Calculated properties

SmI2Br (C2/m) / r2SCAN+rVV10 / crystal density 4.72 g/cc / E_compound − E_competing phases 34 meV per atom
BaFe2O4 (C2) / r2SCAN+U / crystal density 4.55 g/cc; vs experiment: BaFe2O4 (hexagonal, P63/mmc): density = 4.78 g/cm³ (298 K, X-ray)
Ba4Ni3O9 (P312) / r2SCAN+U / crystal density 6.24 g/cc / E_compound − E_competing phases 55 meV per atom
Sc2Co (I4/mcm) / DFT-PBE / crystal density 4.42 g/cc / E_compound − E_competing phases 17 meV per atom / cohesive energy (E_coh) 4.68 eV atom⁻¹ / density of states at the Fermi level 1.23 per eV per atom
B20 CrSi / DFT-PBE / crystal density 5.49 g/cc / E_compound − E_competing phases 71 meV per atom / cohesive energy (E_coh) 4.63 eV atom⁻¹ / density of states at the Fermi level 1.06 per eV per atom; vs experiment: density = 5.43 g/cm³ (pycnometry)
Mo3SI4 (C2/m), nonmagnetic calculation / DFT-r2SCAN / crystal density 4.87 g/cc / cohesive energy (E_coh) 3.65 eV atom⁻¹
La4Ag6O4Se5 (I4/mmm) / DFT-r2SCAN / crystal density 7.16 g/cc / cohesive energy (E_coh) 4.88 eV atom⁻¹
IrS2 (Pa-3) / DFT-PBE / crystal density 8.99 g/cc / E_compound − E_competing phases 112 meV per atom / cohesive energy (E_coh) 4.78 eV atom⁻¹ / density of states at the Fermi level 0.93 per eV per atom; vs experiment: IrS2 (Pnma): cohesive energy = 4.77 eV per atom; IrS2 (orthorhombic, Pnma): density = 8.43 g/cm³
CaCuGe2O6 (C2/c) / DFT-r2SCAN / crystal density 4.80 g/cc / E_compound − E_competing phases 48 meV per atom / cohesive energy (E_coh) 5.01 eV atom⁻¹
Gd2FeTe4 (Fd-3m) / DFT-r2SCAN / crystal density 6.12 g/cc / E_compound − E_competing phases 105 meV per atom / cohesive energy (E_coh) 4.23 eV atom⁻¹
ordered CsI0.75Cl0.25 (P4/mmm) / r2SCAN+rVV10 / crystal density 4.53 g/cc / E_compound − E_competing phases 17 meV per atom / cohesive energy (E_coh) 3.02 eV atom⁻¹
Zr2TiNi9 (P6_3/mmc) / DFT-r2SCAN / crystal density 8.50 g/cc / cohesive energy (E_coh) 5.25 eV atom⁻¹ / density of states at the Fermi level 0.262 per eV per atom
Hg5Te3 (P3m1) / DFT-r2SCAN / crystal density 8.33 g/cc / cohesive energy (E_coh) 1.24 eV atom⁻¹ / density of states at the Fermi level 0.11 per eV per atom
TiSiO4 (P6_422) / DFT-PBE / crystal density 2.27 g/cc / E_compound − E_competing phases 30 meV per atom / cohesive energy (E_coh) 6.61 eV atom⁻¹
Li2PtSn (F-43m) / DFT-r2SCAN / crystal density 8.67 g/cc / E_compound − E_competing phases -56 meV per atom / cohesive energy (E_coh) 3.69 eV atom⁻¹ / density of states at the Fermi level 0.32 per eV per atom
C11b Cr2Al (I4/mmm) / DFT-PBE / crystal density 5.67 g/cc / E_compound − E_competing phases -53 meV per atom / cohesive energy (E_coh) 4.03 eV atom⁻¹ / density of states at the Fermi level 0.29 per eV per atom; vs experiment: density = 5.633 g/cm³ (X-ray)
KCuFeS2 (I-4m2) / DFT-r2SCAN / crystal density 3.73 g/cc / E_compound − E_competing phases 49 meV per atom / cohesive energy (E_coh) 3.85 eV atom⁻¹
Rb2KAlP2 (Ibam) / r2SCAN+rVV10 / crystal density 2.79 g/cc / E_compound − E_competing phases -13 meV per atom / cohesive energy (E_coh) 2.87 eV atom⁻¹
EuO (P63/mmc) / r2SCAN+rVV10 / crystal density 8.66 g/cc / E_compound − E_competing phases 197 meV per atom / cohesive energy (E_coh) 5.54 eV atom⁻¹ / density of states at the Fermi level 0.35 per eV per atom; vs experiment: EuO (Fm-3m): density = 8.197 g/cm³
Rb2TiBr6 (Fm-3m) / DFT-PBE / crystal density 3.69 g/cc / cohesive energy (E_coh) 3.18 eV atom⁻¹
Lu3BiO6 (Cmc2_1) / DFT-r2SCAN / crystal density 10.10 g/cc / E_compound − E_competing phases 122 meV per atom / cohesive energy (E_coh) 6.33 eV atom⁻¹
Mo4BeB3 (I4/mcm) / DFT-PBE / crystal density 8.09 g/cc / E_compound − E_competing phases 91 meV per atom / cohesive energy (E_coh) 6.32 eV atom⁻¹ / density of states at the Fermi level 0.57 per eV per atom
Tl3WO3F3 (R-3) / r2SCAN+rVV10 / crystal density 8.40 g/cc / E_compound − E_competing phases 9 meV per atom / cohesive energy (E_coh) 4.75 eV atom⁻¹
rhombohedral TiF3 (R-3c) / DFT-r2SCAN / crystal density 3.10 g/cc / E_compound − E_competing phases -180 meV per atom / cohesive energy (E_coh) 5.48 eV atom⁻¹; vs experiment: density = 3 g/cm³ (powder), cohesive energy = 5.36 eV per atom (heats of formation)
LiPrPtSn (P6_3mc) / DFT-r2SCAN / crystal density 8.82 g/cc / E_compound − E_competing phases 64 meV per atom / density of states at the Fermi level 0.48 per eV per atom
Sr2Lu6O11 (C2/m) / DFT-r2SCAN / crystal density 8.79 g/cc / E_compound − E_competing phases 36 meV per atom / cohesive energy (E_coh) 6.86 eV atom⁻¹
Ba3BeS4 (I-43m) / DFT-r2SCAN / crystal density 4.38 g/cc / E_compound − E_competing phases 235 meV per atom / cohesive energy (E_coh) 4.61 eV atom⁻¹
BaTeO3 (R3c) / r2SCAN+rVV10 / crystal density 6.02 g/cc / cohesive energy (E_coh) 4.77 eV atom⁻¹
Ti6InTe (Pm-3) / DFT-PBE / crystal density 6.15 g/cc / E_compound − E_competing phases 29 meV per atom / cohesive energy (E_coh) 4.78 eV atom⁻¹ / density of states at the Fermi level 1.56 per eV per atom
Nb7Sn (Im-3m) / DFT-PBE / crystal density 8.63 g/cc / E_compound − E_competing phases 19 meV per atom / cohesive energy (E_coh) 6.58 eV atom⁻¹ / density of states at the Fermi level 0.75 per eV per atom
ZrCd3 (Pm-3m) / DFT-r2SCAN / crystal density 8.43 g/cc / cohesive energy (E_coh) 2.36 eV atom⁻¹ / density of states at the Fermi level 0.76 per eV per atom
ZrSe2I2 (C2/m) / r2SCAN+rVV10 / crystal density 5.12 g/cc / E_compound − E_competing phases -8 meV per atom / cohesive energy (E_coh) 3.89 eV atom⁻¹